distorted, bare (100) slab of cubic TaN, surface Ta atom (bonded to 5 N, and to O of the adsorbate; 0.6 Å below the adsorbate-free surface's top heavy atom; one of 2 alike) beside reacted HCOOH (split into CHO2 (on Ta) and H (on N)), coverage 0.65 per nm²
functional: RPBE ΔSCF on r2SCAN+rVV10 geometries
remark: its lab check passed, but had no case like this; the thin slab distorts; the surface is metastable, as it has a lower form; the slab is probably too thin, so it may be 0.4 eV off; its calibration, in a metal, may not carry over; other products may be lower
Ta 4f7/2 core-level binding energy relative to E_F (calibrated against one experimental peak): 23.91 eV

bare Ta(110), surface Ta atom (bonded to H and 10 Ta; level with the adsorbate-free surface's top heavy atom; one of 2 alike) beside reacted MeOH (split into CH3O (on Ta) and H (on Ta)), coverage 0.81 per nm²
functional: RPBE ΔSCF on r2SCAN+rVV10 geometries
remark: other products may be lower
Ta 4f7/2 core-level binding energy relative to E_F (calibrated against one experimental peak): 22.00 eV
ΔE_B(Ta 4f7/2) relative to the substrate line: 0.44 eV